F₁₀O₂Te₂Xe (P2₁/c) was studied in r2SCAN+rVV10, where its lattice energy UL equals 114.3 kJ mol⁻¹.

Within r2SCAN+rVV10, C₂H₆P₂S₆ (P2₁/c) is found to have a lattice energy UL of 116.0 kJ mol⁻¹ and an E_latt (no dispersion correction) of 39.8 kJ mol⁻¹.

Within r2SCAN+rVV10, P4S6 (P21/c) is found to have a lattice energy UL of 123.3 kJ mol⁻¹.